Simulation summary

According to revTPSS, In2Ga3SbAs4 in R3m (remark: doubtful: it includes the strain energy of another functional's geometry) has a ΔH_f of -0.16 eV atom⁻¹.